Calculations on CsBaMoF6 [Imma] with r²SCAN+U shifted to the HSE06 gap yield a refractive index at long wavelengths of 1.54, an electronic permittivity of 2.36, a refractive index at 589 nm of 1.55, a birefringence at long wavelengths of 0.021, a birefringence at 589 nm of 0.021 and a Abbe number of 60. With r²SCAN shifted to the HSE06 gap, we obtain for PdCa2O3 [#71] a refractive index at long wavelengths of 2.17, an electronic permittivity of 4.71, a refractive index at 589 nm of 2.26, a birefringence at long wavelengths of 0.176, a birefringence at 589 nm of 0.199 and an onset of direct absorption at 1 per μm of 3.42 eV. Calculations on MgCaSrSbAs [#36] with r²SCAN+rVV10 shifted to the HSE06 gap yield a refractive index at long wavelengths of 2.88, an electronic permittivity of 8.30, a refractive index at 589 nm of 3.47, a birefringence at long wavelengths of 0.024, a birefringence at 589 nm of 0.122 and an onset of direct absorption at 1 per μm of 1.77 eV. With r²SCAN shifted to the HSE06 gap, we obtain for AgPtTeO6 [C2/c] a refractive index at long wavelengths of 3.07, an electronic permittivity of 9.41, a refractive index at 589 nm of 1.69, a birefringence at long wavelengths of 0.701, a birefringence at 589 nm of 0.898 and an onset of direct absorption at 1 per μm of 1.36 eV. With r²SCAN+rVV10 shifted to the HSE06 gap, we obtain for CsRa2I5 [Immm] a refractive index at long wavelengths of 1.87, an electronic permittivity of 3.49, a refractive index at 589 nm of 1.92, a birefringence at long wavelengths of 0.038, a birefringence at 589 nm of 0.043 and a Abbe number of 24. Calculations on ZrK2F6 [#63] with r²SCAN shifted to the HSE06 gap yield a refractive index at long wavelengths of 1.50, an electronic permittivity of 2.25, a refractive index at 589 nm of 1.51, a birefringence at long wavelengths of 0.021, a birefringence at 589 nm of 0.022 and a Abbe number of 90. As measured, ZrK2F6 (monoclinic, C2/c) has a refractive index of 1.455 (at 589 nm). Calculations on ordered Cd0.5Zn0.5Se0.5S0.5 [#160] with r²SCAN shifted to the HSE06 gap yield a refractive index at long wavelengths of 2.41, an electronic permittivity of 5.82, a refractive index at 589 nm of 2.59, a birefringence at long wavelengths of 0.051, a birefringence at 589 nm of 0.158 and an onset of direct absorption at 1 per μm of 1.69 eV. With r²SCAN+U shifted to the HSE06 gap, we obtain for CoCuLa2O6 [#148] a refractive index at long wavelengths of 2.86, an electronic permittivity of 8.19, a refractive index at 589 nm of 4.23, a birefringence at long wavelengths of 0.019, a birefringence at 589 nm of 0.125 and an onset of direct absorption at 1 per μm of 2.12 eV. With r²SCAN shifted to the HSE06 gap, we obtain for RuSnBaO6 [#163] a refractive index at long wavelengths of 2.27, an electronic permittivity of 5.16, a refractive index at 589 nm of 2.49, a birefringence at long wavelengths of 0.208, a birefringence at 589 nm of 0.315 and an onset of direct absorption at 1 per μm of 1.74 eV. Calculations on PdNa2F4 [#14] with r²SCAN shifted to the HSE06 gap yield a refractive index at long wavelengths of 1.54, an electronic permittivity of 2.36, a refractive index at 589 nm of 1.55, a birefringence at long wavelengths of 0.094, a birefringence at 589 nm of 0.102 and a Abbe number of 44. Calculations on C3H5ClN4O4 [#14] with r²SCAN+rVV10 shifted to the HSE06 gap yield a refractive index at long wavelengths of 1.72, an electronic permittivity of 2.95, a refractive index at 589 nm of 1.75, a birefringence at long wavelengths of 0.071, a birefringence at 589 nm of 0.080 and a Abbe number of 27. Calculations on MgCdS2 [P-4m2] with r²SCAN shifted to the HSE06 gap yield a refractive index at long wavelengths of 2.12, an electronic permittivity of 4.51, a refractive index at 589 nm of 2.22, a birefringence at long wavelengths of 0.008, a birefringence at 589 nm of 0.004 and a Abbe number of 15.